First-principles data

ωB97M-V//r²SCAN+rVV10 predicts that the reaction GeH4(g) + Cl* → GeH3* + HCl(g) (exchange with a surface group; the two bonds swap partners) at a surface Ge atom next to Si on Cl-terminated Si(001)-(2×1) (2.36 nm² surface cell) (remark: not checked against measurements; includes a rearrangement after desorption) has an overall barrier (largest rise from any state to a later one, desorption included) of 1.60 eV.

r2SCAN gives an In atom (neighbours O at 2.07, 2.14, 2.20, 2.21 and 2.27 Å; H at 1.83 Å; nearest metal In at 3.04 Å; 1.83 Å from the defect) at an O vacancy holding two H (charge 0; as two H on metals; the missing O was bonded to 3 In; nearest metals In at 1.9 Å, In at 2.1 Å, In at 2.1 Å, In at 3.7 Å and In at 3.7 Å) in indium gallium oxide (amorphous, 3 In per 1 Ga) (remark: not checked against measurements; a learned potential made the glass; with the core hole its sign may differ) an initial-state In 1s binding-energy shift (relative to its element's mean in the defect-free film) of -0.24 eV and an initial-state In 1s binding-energy shift (relative to the same atom without the defect) of -0.28 eV.

r²SCAN+rVV10 predicts that the reaction H(g) + F* → HF(g) (abstraction by a radical) at a surface Ge atom on Ge(111) surface with F termination (1.25 nm² surface cell) (remark: not checked against measurements) has a reaction energy (from the separated reactants to the separated products) of -1.37 eV.

binary-encounter-Bethe (BEB) theory on Hartree-Fock orbitals with an ωB97M-V threshold predicts that gaseous WCl3(OH) (name: trichloro(hydroxo)tungsten) (remark: not checked against measurements; Hartree-Fock's electronic state may differ from DFT's) has a total electron-impact ionization cross section at 70 eV of 14.7 Å², a total electron-impact ionization cross section at 100 eV of 14.4 Å², a total electron-impact ionization cross section at 200 eV of 11.5 Å², a total electron-impact ionization cross section at 500 eV of 6.78 Å² and a total electron-impact ionization cross section at 1000 eV of 4.12 Å².

PBEsol on r²SCAN+rVV10 geometries gives a shorted capacitor of wurtzite AlN (0001) between Ir(001) electrodes (8 cation planes thick, fcc Ir strained to fit the film, abrupt single-domain model) (remark: not checked against measurements) an out-of-plane electric field in the film (negative if it opposes the polarization) of 2.9 MV/cm.

rev-vdW-DF2//r²SCAN+rVV10 gives the TaCl5/wurtzite ZnO(10-10) adsorption system, fluorinated surface with 11.9 fluorine atoms/nm² (associative (non-dissociative) adsorption at 0.75 nm⁻²) (remark: not checked against measurements; the surface is metastable, as it has a lower form; at best metastable, as a reacted form is lower in r2SCAN+rVV10; a bond of the surface opens) an adsorption energy (negative if bound) of -1.22 eV.

r²SCAN-D4//ωB97X-D3(BJ) gives the gas-phase dissociative ionization e⁻ + SbHF → SbH⁺ + F + 2 e⁻ (remark: not checked against measurements) a thermochemical threshold energy at 0 K of 13.06 eV.

r2SCAN gives an O atom (bonded to 1 In and 2 Ga; 2.89 Å from the defect) at an O vacancy (charge +2; the missing O was bonded to 2 In and 2 Ga; nearest metals In at 2.3 Å, Ga at 2.5 Å, In at 2.6 Å, Ga at 3.0 Å and Ga at 3.3 Å) in low-density a-InGaZnO4 (ρ = 5.53 g/cm³) (remark: not checked against measurements; a learned potential made the glass; without the cell's charged background, about 0.2 eV higher per unit of positive charge; with the core hole its sign may differ) an initial-state O 1s binding-energy shift (relative to its element's mean in the defect-free film) of 0.35 eV and an initial-state O 1s binding-energy shift (relative to the same atom without the defect) of 0.18 eV.

r²SCAN ΔSCF on r²SCAN+rVV10 geometries gives a surface Si atom (bonded to 3 Si, and to Hf of the adsorbate; 0.1 Å above the adsorbate-free surface's top heavy atom) beside the adsorbed product of the step Si-H* + Hf(OMe)4 → Si-Hf(OMe)3* + MeOH on H/Si(100)-(2×1) (1 ML, one H per dimer atom) (surface coverage 0.85 nm⁻²) (remark: its lab check passed, but had no case like this; the product may have lower forms) a core-level Si 2p3/2 binding energy (from the vacuum level of the adsorbate-free surface, calibrated to one measured line) of 103.49 eV, a core-level Si 2p3/2 binding-energy shift (relative to the substrate's own line) of -0.36 eV, an initial-state part of the Si 2p3/2 shift (relative to the substrate's own line) of -0.43 eV and a final-state (screening) part of the Si 2p3/2 shift (relative to the substrate's own line) of 0.07 eV.

transition-state theory on HSE06-D3(BJ)//r²SCAN+rVV10 predicts that bis(ethylcyclopentadienyl)ruthenium adsorbed on a full inhibitor layer of ethanol (bound by EtOH + OH* → C2H5O* + H2O; 4.5 per nm²), less one molecule per cell, on hydroxylated m-ZrO2(-111), bridging OH coverage 4.5 nm⁻² (1.33 nm² supercell) (remark: not checked against measurements; with estimated vibrations) has a Arrhenius activation energy of molecular desorption (250 °C) of 0.90 eV, a log10 of the rate constant of molecular desorption in s⁻¹ (150 °C) of 7.5, a log10 of the rate constant of molecular desorption in s⁻¹ (250 °C) of 9.6 and a log10 of the rate constant of molecular desorption in s⁻¹ (350 °C) of 11.0.

ωB97M-V/C-PCM//B3LYP-D4 gives the aqueous cleavage of the Si-O bond of Si(OH)2F-OSiH3 (a cluster model of SiO2) by acid hydrolysis with H3O⁺ (2 further explicit waters, etchant at 1 mol/L, an alternative to the lowest path found, associative path) (remark: this method missed its lab check; the vibrations don't confirm a saddle; probably too high, as the hydronium must stay beside the bond) a Gibbs energy barrier at 25 °C (largest rise from the reactants or any minimum reached first) of 88.4 kJ/mol.

rev-vdW-DF2 predicts that the transition state for O diffusion into Cu(111) (O coverage 2.0 atoms/nm², between the most stable surface site and the most stable subsurface site up to 2.15 Å deep) has a vibrational frequency of O in the fixed host (lower of two modes across the path) of 569 cm⁻¹ and a vibrational frequency of O in the fixed host (higher of two modes across the path) of 571 cm⁻¹.